Within DFT (r2SCAN), Co8Ni4TaTi2W in Fmm2 (remark: doubtful) is found to have a TiTaCo4Ni2–TiWCo4Ni2 mixing energy (Pmm2 endmembers as reference) of 0.100 meV atom⁻¹.